Calculated properties

| Formula | Symmetry | System | Theory | Electron affinity [eV] | measured |
|---|---|---|---|---|---|
| Hf1 O4 Si1 | F-43m | (1 1 0)-oriented surface, 8.7 Å thin film | GGA-PBEsol | 5.02 | - |
| Pb1 S1 Se1 Sn1 | R3m | (11-20)-oriented surface, 6.3 Å thin film | vdW-DF-cx | 3.87 | - |
| MgO | Fm-3m | (110) surface, 8.8 Å film | LDA | 2.80 | MgO (rocksalt, Fm-3m): electron affinity = 0.85 eV (300 K) |
| PbZnPF | P4/nmm | (100) surface, 7.9 Å film | GGA-PBE | 3.47 | - |